DFT results

1. ordered GaSe0.625S0.375 (P3m1), Sn substitutional on Ga (site 2 of 8), substitution level 1/24: MACE-MPA-0 (machine-learned potential) (remark: doubtful: it includes the strain energy of another functional's geometry) substitution energy 1.05 eV
2. ZnAg2F5(110) surface (Cmcm), film thickness 8.0 Å: HSE06 ionization energy 7.49 eV
3. SrN(110) surface (C2/m), film thickness 9.0 Å: r²SCAN work function 2.21 eV
4. Al7Ti3(110) surface (C2/m), film thickness 15.0 Å: PBEsol work function 4.05 eV